{"formula": "FePd9Sn2", "sg": "P4/mmm", "xc": "r2SCAN + spin-orbit coupling", "magnetic anisotropy constant [MJ/m³]": -0.44, "magnetic anisotropy energy [meV per magnetic atom]": -0.51}
{"formula": "AlCoFeGe", "sg": "P4mm", "xc": "r2SCAN + spin-orbit coupling", "magnetic anisotropy constant [MJ/m³]": 0.076, "magnetic anisotropy energy [meV per magnetic atom]": 0.022}
{"formula": "IrRhV2", "sg": "Amm2", "xc": "r2SCAN + spin-orbit coupling", "magnetic anisotropy constant [MJ/m³]": 0.062, "magnetic anisotropy energy [meV per magnetic atom]": 0.010}
{"formula": "Sc2Ti3Zn2", "sg": "R3m", "xc": "r2SCAN + spin-orbit coupling", "magnetic anisotropy constant [MJ/m³]": 0.0032, "magnetic anisotropy energy [meV per magnetic atom]": 0.0008}
{"formula": "Fe2TaV", "sg": "P4/mmm", "xc": "r2SCAN + spin-orbit coupling", "magnetic anisotropy constant [MJ/m³]": -1.46, "magnetic anisotropy energy [meV per magnetic atom]": -0.16}
{"formula": "Fe5Pt4Rh", "sg": "Pmmm", "xc": "r2SCAN + spin-orbit coupling", "magnetic anisotropy constant [MJ/m³]": 0.25, "magnetic anisotropy energy [meV per magnetic atom]": 0.044}
{"formula": "Ni3Pt", "sg": "I4/mmm", "xc": "r2SCAN + spin-orbit coupling", "magnetic anisotropy constant [MJ/m³]": 2.92, "magnetic anisotropy energy [meV per magnetic atom]": 0.29}
{"formula": "CrMn2NiN", "sg": "P-4m2", "xc": "r2SCAN + spin-orbit coupling", "magnetic anisotropy constant [MJ/m³]": -0.26, "magnetic anisotropy energy [meV per magnetic atom]": -0.031}
{"formula": "V5CrAl2", "sg": "I4/mmm", "xc": "r2SCAN + spin-orbit coupling", "magnetic anisotropy constant [MJ/m³]": -0.30, "magnetic anisotropy energy [meV per magnetic atom]": -0.050}
{"formula": "6H-perovskite Ba3BiO9Ru2", "xc": "r2SCAN + spin-orbit coupling", "magnetic anisotropy constant [MJ/m³]": 0.0073, "magnetic anisotropy energy [meV per magnetic atom]": 0.0052}
{"formula": "westerveldite (AsFe)", "xc": "r2SCAN + spin-orbit coupling", "magnetic anisotropy constant [MJ/m³]": 0.071, "magnetic anisotropy energy [meV per magnetic atom]": 0.012}
{"formula": "Cu3Fe", "sg": "P4/mmm", "xc": "r2SCAN + spin-orbit coupling", "magnetic anisotropy constant [MJ/m³]": 0.47, "magnetic anisotropy energy [meV per magnetic atom]": 0.14}
{"formula": "CaFeLaO4", "sg": "C222_1", "xc": "r2SCAN + spin-orbit coupling", "magnetic anisotropy constant [MJ/m³]": 0.10, "magnetic anisotropy energy [meV per magnetic atom]": 0.059}
{"formula": "FeRu4Ta3", "sg": "Pmmm", "xc": "r2SCAN + spin-orbit coupling", "magnetic anisotropy constant [MJ/m³]": 0.35, "magnetic anisotropy energy [meV per magnetic atom]": 0.27}
{"formula": "Al3Ge2Hf3Mn", "sg": "P-62m", "xc": "r2SCAN + spin-orbit coupling", "magnetic anisotropy constant [MJ/m³]": 0.30, "magnetic anisotropy energy [meV per magnetic atom]": 0.28}
{"formula": "CoV2", "sg": "P4_2/mnm", "xc": "r2SCAN + spin-orbit coupling", "magnetic anisotropy constant [MJ/m³]": -0.26, "magnetic anisotropy energy [meV per magnetic atom]": -0.058}
{"formula": "AlFe2La", "sg": "Pmma", "xc": "r2SCAN + spin-orbit coupling", "magnetic anisotropy constant [MJ/m³]": 0.047, "magnetic anisotropy energy [meV per magnetic atom]": 0.011}
{"formula": "Pt2Ru3V4", "sg": "C2/m", "xc": "r2SCAN + spin-orbit coupling", "magnetic anisotropy constant [MJ/m³]": 0.69, "magnetic anisotropy energy [meV per magnetic atom]": 0.27, "magnetic anisotropy field [T]": 8.3, "magnetic hardness parameter": 4.46, "bound on the energy product [kJ/m³]": 9}
{"formula": "Sn3V12Zn", "sg": "Pmmm", "xc": "r2SCAN + spin-orbit coupling", "magnetic anisotropy constant [MJ/m³]": 0.019, "magnetic anisotropy energy [meV per magnetic atom]": 0.0024}
{"formula": "Ba2IrO5", "sg": "Pnma", "xc": "r2SCAN + spin-orbit coupling", "magnetic anisotropy constant [MJ/m³]": 1.31, "magnetic anisotropy energy [meV per magnetic atom]": 0.98}
{"formula": "SrCaMnF6", "sg": "P312", "xc": "r2SCAN + spin-orbit coupling", "magnetic anisotropy constant [MJ/m³]": 0.018, "magnetic anisotropy energy [meV per magnetic atom]": 0.016}
{"formula": "ordered Hf1.5Zr0.5Co", "sg": "Fmm2", "xc": "r2SCAN + spin-orbit coupling", "magnetic anisotropy constant [MJ/m³]": 0.28, "magnetic anisotropy energy [meV per magnetic atom]": 0.094}
{"formula": "HfInTi4", "sg": "Cmmm", "xc": "r2SCAN + spin-orbit coupling", "magnetic anisotropy constant [MJ/m³]": 0.40, "magnetic anisotropy energy [meV per magnetic atom]": 0.070}
{"formula": "Fe2NiB", "sg": "I-4", "xc": "r2SCAN + spin-orbit coupling", "magnetic anisotropy constant [MJ/m³]": -0.16, "magnetic anisotropy energy [meV per magnetic atom]": -0.013}